Calculated properties

1. S substituting for Al at the Σ11 (113)[1-10] symmetric tilt grain boundary in L12 Al3Sc, solute coverage of 0.9 nm⁻²: GGA-PBEsol (remark: not checked against measurements) segregation energy from the same sort of site in bulk Al3Sc (negative if bound) at the most stable site -0.85 eV